{"formula": "bare GaAs(111)B-(2×2)", "case": "reaction H2S(g) → SH* + H* (dissociative adsorption) at two atoms of one trimer (bare As and bare As), 1.66 nm² cell", "xc": "transition-state theory on r2SCAN+rVV10", "remark": "this method missed its lab check on barriers", "log10 of the rate in s⁻¹ per unoccupied site for gas-phase reactant at 1 Torr crossing the barrier at 400 °C": -8.3, "log10 of the rate in s⁻¹ per unoccupied site for gas-phase reactant at 1 Torr crossing the barrier at 550 °C": -6.2, "log10 of the rate in s⁻¹ per unoccupied site for gas-phase reactant at 1 Torr crossing the barrier at 700 °C": -4.7, "log10 of the surface reaction rate constant in s⁻¹, starting from the adsorbed state, at 400 °C": -1.3}